Calculations on Ge8SSe6Te (P1) with r2SCAN (remark: doubtful: it relaxed to a cell whose proportions differ from the given one's by over 8%) yield a calculated maximum gap around the Fermi energy of 0.482 eV and a calculated gap between the highest occupied and lowest unoccupied levels of 0.482 eV. Calculations on Nb2MnPd (P4/mmm) with HSE06 yield a density of states within about 0.2 eV of the Fermi energy of 0.313 states/eV per atom and a mean carrier speed at the Fermi energy of 6.012 10⁵ m/s. Calculations on TiNbMoCo (Imm2, orthorhombic) with PET-OMat-S (machine-learned potential) yield a lowest zone-center optical phonon frequency (negative if imaginary) of 133.8 1/cm. Calculations on the (001) surface of Cu2Ge (P4/nmm) (11.9 Å film) with HISS yield a calculated bandgap energy of 0.00 eV. With PBEsol, we obtain for Pb substituting for Sn in In7Sn2 (P-31m) (1 in 6) a ΔE$_{sub}$ of 0.05 eV. With HSE03, we obtain for hcp Ag (P63/mmc) a density of states within about 0.4 eV of the Fermi energy of 0.261 states/eV per atom. Calculations on the (100) SrIrCoSi$_{2}$ surface (I$\bar{4}$m2, tetragonal) (8.0 Å thick) with PBEsol yield a work function of 4.00 eV. Calculations on Rh$_{2}$Pd (P$\bar{3}$m1, trigonal) with PBEsol yield a density of states within about 0.2 eV of the Fermi energy of 1.607 states/eV per atom and a mean carrier speed at the Fermi energy of 3.677 10⁵ m/s. With r2SCAN, we obtain for the (110) MgYNiCu surface (F$\bar{4}$3m, cubic) (11.4 Å thick) a work function of 3.23 eV. With LDA, we obtain for the (100) Ir$_{2}$NiO$_{6}$ surface (P4$_{2}$/mnm, tetragonal) (6.6 Å thick) (remark: doubtful: it includes the strain energy of another functional's geometry) a surface energy γ of 2.37 J m-2. With r²SCAN+rVV10, we obtain for neutral Se_{S} in W₂SSeTe₂ (P3m1) (24-atom supercell) an average displacement of first-nearest-neighbor atoms away from the defect site of 0.034 angstrom and a max. displacement of host atoms of 0.034 angstrom. Calculations on the neutral barium vacancy in BaRh$_{2}$B$_{2}$ (I4/mmm, tetragonal) (25 atoms per supercell) with HSE06 yield a density of states within about 0.4 eV of the Fermi energy of 0.236 states/eV per atom. Calculations on cadmium substituting for palladium in Rh$_{7}$Pd (Fm$\bar{3}$m, cubic) (1 of 4 replaced) with MACE-MPA-0 (machine-learned potential) yield a ΔE$_{sub}$ of 0.10 eV. With r2SCAN, we obtain for titanium substituting for calcium in CaNiAsN (P4/nmm, tetragonal) (1 of 8 replaced) a ΔE$_{sub}$ of 0.68 eV. With PBEsol, we obtain for the (100) Fe$_{2}$Pt$_{4}$Ni$_{3}$ surface (C2/m, monoclinic) (7.8 Å thick) a density of states within about 0.2 eV of the Fermi energy of 1.006 states/eV per atom, a spin polarization ratio near the Fermi energy of -43.58 % and a largest on-site spin moment of 3.215 μB. With r2SCAN, we obtain for Cu$_{4}$ScInAl$_{2}$S$_{4}$Se$_{4}$ (C2, monoclinic) a ΔE$_{f}$ of -0.89 eV per atom.